Calculated properties

| Formula | Symmetry | System | Functional | Nb-Al bond length (most elongated bond) under a biaxial strain of 10% [Å] | Nb-Al bond length (most elongated bond) under a biaxial strain of 12% [Å] | Nb-Al bond length (most elongated bond) under a biaxial strain of 14% [Å] | Nb-Al bond length (most elongated bond) under a biaxial strain of 16% [Å] |
|---|---|---|---|---|---|---|---|
| NbAl3 | I4/mmm | D022 structure, in biaxial tension in (001), equal strains in the plane, free along its normal | DFT (r2SCAN) | 2.981 | 3.035 | 3.089 | 3.143 |